First-principles data

When an InP/AlAs heterostructure on In0.0625Ga0.9375As(001) is calculated with HSE06 with spin–orbit coupling, the electron barrier from the first layer into the second is 0.314 eV, the hole barrier from the first layer into the second is 0.235 eV, the calculated first layer's gap is 1.42 eV and the calculated second layer's gap is 1.97 eV.
We ran DFT-r2SCAN on a Co3Ti/amorphous ZrO2 gate stack (remark: a learned potential made the glass; this method failed a lab check: effective work function on HfO₂) and found that its effective work function is 4.09 eV.
When the ThSe(100) [Fm-3m]/SnS2(0001) [P-3m1] interface is calculated with r2SCAN+rVV10, the shortest distance across is 2.55 Å and the interface dipole is -3.29 eV.
When the RhSi(110) [P213]/Ru(0001) [P63/mmc] interface is calculated with r2SCAN+rVV10, the work of separation is 3.97 J/m², the shortest distance across is 2.30 Å and the contact potential is 0.00535 eV.
When an Ag/InAs(110) Schottky contact is calculated with DFT-r2SCAN, the interface energy is 0.704 J/m².
When amorphous SiO2/HfO2 with a mixed-oxide dipole layer (50% Dy, 50% Mg) is calculated with DFT-r2SCAN (remark: a learned potential made the glass), the threshold shift is -0.388 V, the added thickness is 2.02 Å and the energy per cation from its crystalline oxide is 0.028 eV.
When an Al0.75Ga0.25As0.1875P0.8125/Al0.0625Ga0.9375As0.375P0.625 heterostructure on Al0.875Ga0.125P(001) is calculated with HSE06 with spin–orbit coupling, the electron barrier from the first layer into the second is 0.419 eV, the hole barrier from the first layer into the second is -0.544 eV, the calculated first layer's gap is 2.08 eV and the calculated second layer's gap is 1.95 eV.
We ran r2SCAN+rVV10 on the rutile-type TiO2(101)/Pt(001) interface (remark: this method failed a lab check: a work of adhesion's change between two substrates) and found that its work of separation is 1.42 J/m², its work of adhesion (at most twice the metal's surface energy) is 1.42 J/m² and its contact angle is 116 degrees.
We ran r2SCAN+rVV10 on Pm-3m FeCo(110) on Pm-3m CoAl(110) and found that its work of separation is 5.80 J/m², its shortest distance across is 2.42 Å and its contact potential is 0.0119 eV.
When the SiGe(110) [F-43m]/Sr2Ta2O7(010) [Cmcm] interface is calculated with r2SCAN+rVV10 with HSE06 band edges, the valence offset (film less substrate) is 3.90 eV and the conduction offset (film less substrate) is 0.547 eV.
When the CaMg2As2(0001) [P-3m1]/Si(111) [Fd-3m] interface is calculated with r2SCAN+rVV10 with HSE06 band edges, the valence offset (film less substrate) is -0.203 eV and the conduction offset (film less substrate) is 0.523 eV.
When Fd-3m LaMg2(110) on Pm-3m RbHgF3(110) is calculated with r2SCAN+rVV10 (remark: this method failed a lab check: work of separation), the work of separation is 4.88 J/m².
When the LiZnN(110) [F-43m]/Si(110) [Fd-3m] interface, fit 2 is calculated with r2SCAN+rVV10 with HSE06 band edges, the valence offset (film less substrate) is -0.692 eV and the conduction offset (film less substrate) is 0.0913 eV.
We ran r2SCAN+rVV10 on the V3Sn(100) [Pm-3n]/GeS(001) [Pnma] interface (remark: this method failed a lab check: work of separation) and found that its work of separation is 2.47 J/m².
When the InNbO4(110) [P2/c]/NaNO3(10-14) [R-3c] interface is calculated with r2SCAN+rVV10 with HSE06 band edges, the valence offset (film less substrate) is 1.47 eV and the conduction offset (film less substrate) is 1.21 eV.
We ran r2SCAN+rVV10 on the Zr3GeO8(001) [I-42m]/ScAlN2(010) [Pmc21] [wurtzite (10-10)] interface and found that its work of separation is 2.06 J/m², its shortest distance across is 2.05 Å and its interface dipole is 2.06 eV.